Computed values

According to r²SCAN, Ca2MnGe2 (C2/m) has a mean Bader charge (Ca) of 1.35 e, a mean Bader charge (Mn) of 0.32 e and a mean Bader charge (Ge) of -1.51 e.

At the r²SCAN level, La2CuSnS5 (Cmc2_1) shows a mean Bader charge (La) of 1.90 e, a mean Bader charge (Cu) of 0.50 e, a mean Bader charge (Sn) of 1.30 e and a mean Bader charge (S) of -1.12 e.

At the r²SCAN level, NbFe2Pt8 (C2/m) shows a mean Bader charge (Nb) of 1.73 e, a mean Bader charge (Fe) of 0.95 e and a mean Bader charge (Pt) of -0.45 e.

At the r²SCAN level, Ni2Cu6Au (R-3m) shows a mean Bader charge (Ni) of 0.00 e, a mean Bader charge (Cu) of 0.10 e and a mean Bader charge (Au) of -0.57 e.

According to r2SCAN+U, BaCuZn2F8 (P-1) has a mean Bader charge (Ba) of 1.75 e, a mean Bader charge (Cu) of 1.46 e, a mean Bader charge (Zn) of 1.49 e and a mean Bader charge (F) of -0.78 e.

At the r2SCAN+rVV10 level, C18H16MnN5O4 (P-1) shows a mean Bader charge (Mn) of 1.81 e, a mean Bader charge (C) of 0.28 e, a mean Bader charge (O) of -1.16 e, a mean Bader charge (N) of -0.67 e and a mean Bader charge (H) of 0.07 e.

At the r²SCAN level, Sc2ZnB6 (Pbam) shows a mean Bader charge (Sc) of 1.64 e, a mean Bader charge (Zn) of 0.57 e and a mean Bader charge (B) of -0.64 e.

At the r²SCAN level, AlTi2V2S8 (Imm2) shows a mean Bader charge (Al) of 2.33 e, a mean Bader charge (Ti) of 1.82 e, a mean Bader charge (V) of 1.49 e and a mean Bader charge (S) of -1.12 e.

According to r2SCAN+rVV10, AcTaS4 (I4_1/amd) has a mean Bader charge (Ac) of 2.14 e, a mean Bader charge (Ta) of 2.12 e and a mean Bader charge (S) of -1.06 e.

At the r²SCAN level, SrAg5In (I-4m2) shows a mean Bader charge (Sr) of 1.40 e, a mean Bader charge (Ag) of -0.34 e and a mean Bader charge (In) of 0.31 e.

At the r²SCAN level, AcCuS2 (P2_1/c) shows a mean Bader charge (Cu) of 0.40 e, a mean Bader charge (Ac) of 2.06 e and a mean Bader charge (S) of -1.23 e.

At the r2SCAN+rVV10 level, Ba2Ag4SnBi3 (P-4m2) shows a mean Bader charge (Ba) of 1.31 e, a mean Bader charge (Ag) of -0.31 e, a mean Bader charge (Sn) of -0.09 e and a mean Bader charge (Bi) of -0.43 e.

According to r2SCAN+rVV10, Ag(AsF6)2 (P-1) has a mean Bader charge (Ag) of 1.37 e, a mean Bader charge (As) of 3.25 e and a mean Bader charge (F) of -0.66 e.

According to r²SCAN, Zn2Ga4Al (R-3m) has a mean Bader charge (Zn) of 0.03 e, a mean Bader charge (Ga) of -0.11 e and a mean Bader charge (Al) of 0.39 e.

According to r2SCAN+rVV10, GaSbS (Cmc2_1) has a mean Bader charge (Ga) of 0.94 e, a mean Bader charge (Sb) of -0.01 e and a mean Bader charge (S) of -0.94 e.

At the r²SCAN level, PbAl3(BO3)4 (R32) shows a mean Bader charge (Pb) of 1.76 e, a mean Bader charge (Al) of 2.61 e, a mean Bader charge (B) of 2.43 e and a mean Bader charge (O) of -1.61 e.

According to r2SCAN+rVV10, CuRhTe4 (P2/m) has a mean Bader charge (Cu) of 0.19 e, a mean Bader charge (Rh) of -0.17 e and a mean Bader charge (Te) of 0.00 e.

At the r2SCAN+rVV10 level, PaAt4 (C2/m) shows a mean Bader charge (Pa) of 1.95 e and a mean Bader charge (At) of -0.49 e.

At the r²SCAN level, TaWSi (Pnma) shows a mean Bader charge (Ta) of 1.04 e, a mean Bader charge (W) of -0.09 e and a mean Bader charge (Si) of -0.95 e.

At the r²SCAN level, RaCeO3 (Imma) shows a mean Bader charge (Ra) of 1.61 e, a mean Bader charge (Ce) of 2.31 e and a mean Bader charge (O) of -1.31 e.

According to r²SCAN, BaAu3Al (Immm) has a mean Bader charge (Ba) of 1.40 e, a mean Bader charge (Au) of -1.09 e and a mean Bader charge (Al) of 1.87 e.

At the r2SCAN+U level, CrSb(PO4)2 (P2_1/m) shows a mean Bader charge (Cr) of 1.98 e, a mean Bader charge (Sb) of 2.14 e, a mean Bader charge (P) of 3.87 e and a mean Bader charge (O) of -1.48 e.

At the r²SCAN level, Cs4Ca3H10 (I4/mmm) shows a mean Bader charge (Cs) of 0.76 e, a mean Bader charge (Ca) of 1.51 e and a mean Bader charge (H) of -0.76 e.

At the r2SCAN+rVV10 level, Cs2AgICl4 (Imma) shows a mean Bader charge (Cs) of 0.87 e, a mean Bader charge (Ag) of 0.53 e, a mean Bader charge (I) of 0.35 e and a mean Bader charge (Cl) of -0.66 e.

According to r²SCAN, RaSr2In6O12 (P-6) has a mean Bader charge (Ra) of 1.59 e, a mean Bader charge (Sr) of 1.58 e, a mean Bader charge (In) of 1.90 e and a mean Bader charge (O) of -1.35 e.

At the r²SCAN level, LaNi3Sn2 (P-62m) shows a mean Bader charge (La) of 1.51 e, a mean Bader charge (Ni) of -0.46 e and a mean Bader charge (Sn) of -0.07 e.

According to r2SCAN+rVV10, CuC8H16S4Br (I4) has a mean Bader charge (Cu) of 0.53 e, a mean Bader charge (C) of -0.10 e, a mean Bader charge (H) of 0.07 e, a mean Bader charge (S) of -0.04 e and a mean Bader charge (Br) of -0.69 e.

According to r2SCAN+rVV10, PtUSe4 (P2/m) has a mean Bader charge (Pt) of 0.05 e, a mean Bader charge (U) of 1.92 e and a mean Bader charge (Se) of -0.49 e.

According to r²SCAN, La3YAg4 (P4/mmm) has a mean Bader charge (La) of 1.30 e, a mean Bader charge (Y) of 1.61 e and a mean Bader charge (Ag) of -1.38 e.

At the r2SCAN+U+rVV10 level, RbNaMnCl4 (P2_1/m) shows a mean Bader charge (Rb) of 0.88 e, a mean Bader charge (Na) of 0.89 e, a mean Bader charge (Mn) of 1.38 e and a mean Bader charge (Cl) of -0.79 e.

According to r²SCAN, Cd2Pt3O8 (R-3m) has a mean Bader charge (Cd) of 1.36 e, a mean Bader charge (Pt) of 1.60 e and a mean Bader charge (O) of -0.94 e.

According to r²SCAN, Y6IrSn2 (P-62m) has a mean Bader charge (Y) of 1.40 e, a mean Bader charge (Ir) of -3.61 e and a mean Bader charge (Sn) of -2.40 e.